Calculated properties

crystal & space group & case & functional & remark & E$_{form}$ [eV atom⁻¹] \\
\hline
Y2H2BrI3 & P-3m1 & P-3m1 order with 20% unlike pairs & PET-OMAD-S (machine-learned potential) & doubtful: it includes the strain energy of another functional's geometry & -1.46 \\
BeCd3TeSe3 & R3m & - & DFT (PBEsol) & - & -0.51 \\
tetragonal TiCr$_2$Pd$_9$ & P4/mmm, no. 123 & - & HSE06 hybrid DFT & - & -0.44 \\
hexagonal Zr$_6$ZnBi$_2$ & P$\bar{6}$2m, no. 189 & - & r2SCAN meta-GGA & - & -0.42 \\
Ni7Sn & P-6m2 & - & r2SCAN meta-GGA & doubtful: it includes the strain energy of another functional's geometry & 0.02 \\
NaCaInF6 & P3 & - & DFT-LDA & doubtful: it includes the strain energy of another functional's geometry & -3.25 \\
orthorhombic Co$_5$Pt$_6$ & Immm, no. 71 & - & DFT-LDA & doubtful: it includes the strain energy of another functional's geometry & 0.09 \\
rhombohedral SbAl$_2$B$_2$As$_5$ & R3m, no. 160 & - & SCAN & doubtful: it includes the strain energy of another functional's geometry & 0.08 \\
tetragonal LiScPdGe & P4$_2$22, no. 93 & - & DFT-LDA & doubtful: it includes the strain energy of another functional's geometry & -0.52 \\
orthorhombic Mg$_3$OSe$_2$ & Immm, no. 71 & - & r2SCAN meta-GGA & - & -1.70 \\
Zr12Al5GaN6 & P-62m & - & r2SCAN meta-GGA & - & -1.24 \\
trigonal PbHg$_5$S$_4$Se$_2$ & P3m1, no. 156 & - & TPSS & doubtful: it includes the strain energy of another functional's geometry & -0.14 \\
orthorhombic In$_3$Ga$_2$P$_3$Sb$_2$ & Imm2, no. 44 & - & SevenNet-0 (machine-learned potential) & - & -0.18 \\
monoclinic TaMoCo$_5$Pt & C2, no. 5 & - & DFT (PBEsol) & - & -0.24 \\
orthorhombic CsInTe$_2$ & Ama2, no. 40 & - & HSE06 hybrid DFT & - & -0.84 \\
monoclinic Nb$_3$VMoC$_5$ & Cm, no. 8 & - & r2SCAN meta-GGA & - & -0.49 \\
CaCu2S2 & P-3m1 & - & HSE06 hybrid DFT & - & -1.12 \\
WTe2F & R-3m & - & MS-B86bl & doubtful: it includes the strain energy of another functional's geometry & -0.20 \\
monoclinic H$_4$ZnO$_2$F$_2$ & C2/m, no. 12 & - & RPA@r²SCAN & - & -1.53 \\
rhombohedral CaLa$_2$IrO$_6$ & R$\bar{3}$, no. 148 & - & GAM & - & -2.18 \\
HfV6P4 & P-6m2 & - & r2SCAN meta-GGA & - & -0.92 \\
tetragonal Fe$_4$Pt$_3$ & I4/mmm, no. 139 & - & DFT (PBEsol) & - & -0.14 \\
monoclinic Zn$_4$AtI$_7$ & Cm, no. 8 & - & SCAN+rVV10 & doubtful: it includes the strain energy of another functional's geometry & -0.72 \\
orthorhombic SnGe$_2$SSe$_2$ & Imm2, no. 44 & - & DFT (PBEsol) & - & -0.30 \\
Au4CuGa & Cmmm & - & r²SCAN+rVV10 & - & -0.08 \\
hexagonal YNi$_2$Pb & P6$_3$/mmc, no. 194 & - & HSE06 hybrid DFT & doubtful: it includes the strain energy of another functional's geometry & -0.40 \\
monoclinic BiSbSTe$_2$ & Cm, no. 8 & - & HSE06 hybrid DFT & doubtful: it includes the strain energy of another functional's geometry & 0.11 \\
monoclinic In$_8$P$_3$Sb$_5$ & Cm, no. 8 & ordered Cm structure with 46% unlike-atom pairs & r2SCAN meta-GGA & - & -0.24 \\
tetragonal MgHg$_2$Be$_2$Te$_5$ & I$\bar{4}$m2, no. 119 & - & PET-OMat-S (machine-learned potential) & - & -0.33 \\
trigonal Ca$_6$Pt$_2$Au & P$\bar{3}$1m, no. 162 & - & r2SCAN meta-GGA & - & -0.68 \\
monoclinic La$_4$VP$_2$Se & P2/m, no. 10 & - & HSE06 hybrid DFT & not the ground state & -1.30 \\
tetragonal CuIn$_5$S$_4$Se$_4$ & P$\bar{4}$2m, no. 111 & - & DFT (PBEsol) & - & -0.51 \\